First-principles data

With r²SCAN+rVV10, we obtain for KBaSb (F-43m) a calculated E_P at the smallest direct gap of 0.18 eV.